DFT results

formula & space group & case & functional & E_vac − EF [eV] \\
\hline
SnIn2Au3 & P21/m & (010) slab, 3.8 Å thick layer & HSE & 4.18 \\